We ran B2GP-PLYP-D3(BJ)//ωB97X-D3(BJ) on gaseous SiH3O (name: siloxy radical) and found that its adiabatic EA is 3.20 eV. We ran HSE06 on r2SCAN+rVV10 geometries on c-CeO2(100) (fluorite, Fm-3m, free-standing slab, 6 cation layers) (H2O adsorbed on both faces, 1 per 29 Å² on each) (remark: not checked against measurements; sensitive to the arrangement of H) and found that its absolute difference in E_vac between the top and bottom surfaces is 0.00 eV and its ΔIP vs. bare film (bulk VBM reference, mean of both surfaces) is -0.89 eV. When the gas-phase dissociative electron attachment e⁻ + GaMe(NCO) → GaMe + NCO⁻ is calculated with CCSD(T)//ωB97X-D3(BJ) (remark: not checked against measurements), the minimum energy thermochemically required for the reaction at 0 K is -0.71 eV. When the O-transfer step from adsorbed CH3C(O)CHC(O)O to the Cu(111) surface, CH3C(O)CHC(O)O* → CH3C(O)CHCO* + O* is calculated with optB88-vdW//rev-vdW-DF2 (remark: the same calculation in rev-vdW-DF2 missed its lab check), the activation energy from the adsorbed reactant is 1.13 eV. We ran r2SCAN ΔSCF on a nearest-neighbor Ga_Ge–As_Ge pair in α-germanium (at the measured lattice, charge 0, atom: Ge with 3 Ge at 2.45 to 2.46 Å and 1 As at 2.48 Å, 2.5 Å from the defect) (remark: such values missed their lab check; one k-point can split like atoms by about 0.3 eV) and found that its Ge 2p binding energy shift with respect to the pristine bulk is 0.31 eV, its initial-state component of the germanium 2p XPS chemical shift, referenced to the defect-free host is 0.30 eV and its screening contribution to the Ge 2p binding-energy shift with respect to the pristine crystal is 0.01 eV. When anatase TiO2 with 2 La for Ti and 1 Mo for Ti in 8 formula units (lowest arrangement found, stress-free, space group P1) is calculated with DD-PBE0 on r2SCAN+rVV10 geometries (remark: not checked against measurements; the anatase cell is probably only metastable; the anatase cell is partly reconstructed), the calculated band-gap energy is 3.81 eV. When the gas-phase reaction Ca(OAc)2 → Ca(OAc) + OAc is calculated with PBE0-D3(BJ) (remark: not checked against measurements), the bond-breaking enthalpy at 298 K is 527.9 kJ/mol and the entropy change of the reaction at 298 K and 1 bar is 178 J/(mol K). We ran PBEsol ΔSCF on r2SCAN geometries on a nearest-neighbor Sn_Hf–Al_Hf pair in monoclinic hafnium oxide (charge -3, atom: O with 1 Al at 1.84 Å, 1 Hf at 2.05 Å and 1 Sn at 2.21 Å, 1.8 Å from the defect) (remark: such values missed their lab check) and found that its ΔE_B(O 1s) relative to the same site in the perfect lattice is -1.21 eV and its ΔE_B(O 1s) relative to the perfect-crystal O site average is -1.45 eV. We ran r²SCAN on a self-supporting film (orientation (111), thickness 3.06 nm) of NiAl (nickel monoaluminide) (space group Pm-3m, cubic) (37 atomic layers, symmetric Al termination) and found that its relaxed interlayer distance between layers 1 and 2 from the top is 0.837 Å, its relaxed interlayer distance between layers 2 and 3 from the top is 0.676 Å and its relaxed interlayer distance between layers 3 and 4 from the top is 0.919 Å. We ran CCSD(T)//ωB97X-D3(BJ) on the gas-phase ion-pair dissociation e⁻ + SiH2FCl → SiH2F⁺ + Cl⁻ + e⁻ (remark: not checked against measurements) and found that its minimum energy thermochemically required for the reaction at 0 K is 9.41 eV. When a surface Ga atom (bonded to 5 O; 2.7 Å below the adsorbate-free surface's top heavy atom) beside intact adsorbed AlCl3 on amorphous InGaZnO4 with 6.9 OH per nm² (coverage 0.86 per nm²) is calculated with PBEsol ΔSCF on r2SCAN+rVV10 geometries (remark: its lab check passed, but had no case like this; one small patch, and a learned potential made the glass; the surface is metastable, as it has a lower form; its calibration, in a metal, may not carry over; a bond of the surface opens), the Ga 2p3/2 core-level binding energy (CLBE, from the surface's pre-adsorption vacuum level, aligned to one measured peak) is 1122.03 eV. We ran transition-state theory on ωB97M-V//r2SCAN+rVV10 on the reaction [C6H5N]H* + AlMe3 → [C6H5N]AlMe2* + CH4 (AlMe3 = trimethylaluminium) at a full inhibitor layer of aniline (bound by aniline + OH* → C6H6N* + H2O; 4.5 per nm²), less one molecule per cell, on amorphous Al2O3 with 7.2 OH/nm² (lateral cell area 1.11 nm², under 10 Pa of gas) (remark: not checked against measurements; one patch of a glass that a learned potential made; the slab has a lower form; with estimated vibrations) and found that its k_B T² d ln k/dT for the reaction from the adsorbed state at 250 °C is 1.04 eV, its common logarithm of the forward reaction rate coefficient (per second, from the adsorbed state) at 250 °C is -0.9, its common logarithm of the rate coefficient for the reverse process (per second) at 250 °C is -1.4 and its log10 of the reactive sticking coefficient at 250 °C is -7.2. We ran r2SCAN+rVV10//rev-vdW-DF2 on the (210) facet of Mo3Si (trimolybdenum silicide) (space group Pm-3n, cubic) (outer planes as cut: Mo/Si/Mo/Mo4Si at depths of 0.0/0.5/1.1/1.6 Å) (remark: not checked against measurements) and found that its E_vac − E_F is 4.09 eV. When initially clean α-MoO3(010) after 1:2 replacement of oxygen by fluorine (5.4 O nm⁻² replaced) (1.29 nm² surface cell) is calculated with r2SCAN+rVV10 (remark: a rebuilt layer, which a real surface needn't reach; from a provisional projection; the slab may be too thin), the mean ICOHP in the unmodified structure for the back bonds to O that remain intact when surface Mo binds 3 added F and is lifted is -5.96 eV and the average ICOHP(Mo–O) after modification over the back bonds that remain intact for a lifted surface Mo bound to 3 added F is -5.86 eV. When the reaction AsH3(g) → AsH2* + H* (dissociative adsorption) at the two atoms of one dimer (bare Si and bare Si) on clean Si(001)-2×1 treated in a periodic cell of four dimers (1.18 nm² surface cell) is calculated with transition-state theory on r2SCAN+rVV10 (remark: this method missed its lab check on barriers), the log10(rate/s⁻¹) per free site from the gas at 1 Torr, 600 °C is 4.6, the log10(rate/s⁻¹) per free site from the gas at 1 Torr, 800 °C is 4.3, the log10(rate/s⁻¹) per free site from the gas at 1 Torr, 1000 °C is 4.1, the log k (base 10, s⁻¹) referenced to the adsorbed state, T = 400 °C is 8.8, the log k (base 10, s⁻¹) referenced to the adsorbed state, T = 600 °C is 9.7 and the log k (base 10, s⁻¹) referenced to the adsorbed state, T = 800 °C is 10.2. When the reaction SiCl2(g) + Cl* → SiCl3* (insertion in a surface bond) at a surface Ge atom next to Ge on Cl-covered Si(001)-2×1 (2.36 nm² surface cell) is calculated with transition-state theory on ωB97M-V//r2SCAN+rVV10 with a CCSD(T) cluster correction (remark: not checked against measurements), the log10(rate/s⁻¹) per free site from the gas at 1 Torr, 400 °C is -0.1, the log10(rate/s⁻¹) per free site from the gas at 1 Torr, 600 °C is 0.3, the log10(rate/s⁻¹) per free site from the gas at 1 Torr, 800 °C is 0.6, the log10(rate/s⁻¹) per free site from the gas at 1 Torr, 1000 °C is 0.8, the log k (base 10, s⁻¹) referenced to the adsorbed state, T = 400 °C is 8.8 and the log k (base 10, s⁻¹) referenced to the adsorbed state, T = 600 °C is 9.5. When the reaction O-H* + SiMe3(NMe2) → O-SiMe3* + HNMe2 (first ligand exchange) on hydroxylated MgO(111) with 13.1 bridging OH per nm² (0.91 nm² surface cell) is calculated with r2SCAN+rVV10 (remark: other bonds change too), the ΔE_ZPE of the overall reaction, from separated reactants to separated products is 0.06 eV. When the gas-phase dissociative electron attachment e⁻ + HfH2F2 → HfH2F + F⁻ is calculated with r2SCAN-D4//ωB97X-D3(BJ) (remark: not checked against measurements; a structure keeps a stray imaginary mode), the minimum energy thermochemically required for the reaction at 0 K is 3.96 eV. We ran DD-RSH-CAM on interstitial Si in zinc-blende GaSb (space group F-43m) (remark: a lower state may be missing; a charge may not be stable; a further charge may be stable; this method missed its lab check) and found that its minimum stable charge state is -1 e. We ran PBE0-D3(BJ)//ωB97X-D3(BJ) on gaseous Mo(OH)2⁺ (quartet, cation of: dihydroxomolybdenum) (remark: the doublet is spin-contaminated, so the true gap may differ much) and found that its E_elec(S = 1/2) − E_elec(S = 3/2) is 0.57 eV. When the point defect Y_Hf in ordered Hf0.5Zr0.5O2 (space group P21, monoclinic) (alloy with ordered site occupancies) is calculated with r²SCAN, the closest yttrium–oxygen distance, charge state 0 is 2.16 Å and the Y dopant offset from the lattice site at q = 0 is 0.03 Å. We ran r²SCAN on F interstitial migration in Rh (rhodium) (space group Fm-3m, cubic) (at the top of the highest barrier on the 3D diffusion pathway, 6 Rh neighboring F) (remark: rough, from a coarse k-mesh) and found that its relaxation volume is 14.9 Å3. When a CH adsorbate on γ-phase TiAl(110) with Al termination is calculated with optB88-vdW//rev-vdW-DF2 (remark: the same calculation in rev-vdW-DF2 missed its lab check), the E_form using CH4 gas and H2 gas as references is 0.67 eV. When a stack of monoclinic HfO2(010) between Mo(110) electrodes with 5.6 more O per nm² (interface number 1) is calculated with r²SCAN (remark: one small model of the interface; the same calculation in HSE06 failed its lab check), the SBH for electrons at the metal/oxide contact is 1.32 eV. When one Mn atom on free-standing monolayer 1T-PtSe2 with one Se vacancy in the upper face (at the transition state for passing through) is calculated with r2SCAN+rVV10 (remark: the top is a crossing of two electronic states), the Δz from the sheet mid-plane (positive upward) is -0.58 Å, the Q_B(Mn) is 1.09 e, the shortest manganese–selenium distance is 2.43 Å, the shortest manganese–platinum distance is 2.44 Å and the sheet deformation energy is 4.26 eV. We ran HSE06+rVV10 on r2SCAN+rVV10 geometries on one Na atom on freestanding single-layer graphene hosting a DV(555-777) defect (remark: not checked against measurements) and found that its penetration barrier through the sheet from the landing site is 9.05 eV. When Ti substituting for Ru at an intrinsic stacking fault (ISF) on (111) in Ru (ruthenium) (space group Fm-3m, cubic) (vs. its position in the bulk host) is calculated with PBEsol on rescaled r2SCAN geometries (VASP) (remark: not checked against measurements), the relative energy of the site with local hexagonal stacking at a distance of 1.1 Å from the middle of the fault is 0.135 eV, the site energy ΔE in a cubic (ABC) stacking environment, 3.2 Å from the central plane of the planar defect is 0.012 eV and the site energy ΔE in a cubic (ABC) stacking environment, 5.4 Å from the central plane of the planar defect is -0.066 eV. We ran ωB97X-D3(BJ) on gaseous Ta(CH3O)Br4 and found that its dipole moment μ is 4.19 D. When adsorbed MoF3 on Mo(321) is calculated with RPBE//rev-vdW-DF2 (remark: the same calculation in rev-vdW-DF2 missed its lab check on binding energies; some starts fell apart, so it may be short-lived), the ΔG_ads (harmonic approximation, 200 °C, 10 Pa) is -2.34 eV, the ΔG_ads (harmonic approximation, 300 °C, 10 Pa) is -2.06 eV and the ΔG_ads (harmonic approximation, 400 °C, 10 Pa) is -1.78 eV. We ran RPBE ΔSCF on r2SCAN+rVV10 geometries on a C atom (bonded to H, N and C, and to Si of the surface) of intact adsorbed pyridine on bare NiSi(010), in the setting Pnma, whose b is the shortest axis (coverage 0.89 per nm²) (remark: not checked against measurements; the thin slab distorts; the surface is metastable, as it has a lower form) and found that its core-level C 1s binding-energy shift (relative to C bonded to H, N and C in gaseous pyridine, after adding the adsorbate-free surface's work function) is -1.46 eV. We ran r2SCAN-D4//ωB97X-D3(BJ) on the gas-phase protolysis CoCp(CO)2 + HCOOH → Co(HCOO)(CO)2 + CpH (remark: the same calculation in ωB97M-V missed its lab check on activation energies; the saddle lies below the separated products) and found that its enthalpy of activation at 298 K (triplet pathway, from separated reactants) is 82.5 kJ/mol. When a nearest-neighbor S_O–Ge_Si pair in quartz (silica) (space group P3221, trigonal) (charge 0, atom: S with 1 Si at 2.08 Å and 1 Ge at 2.14 Å, part of the defect) is calculated with r²SCAN, the QTAIM atomic charge of S in the ground state is -1.07 e.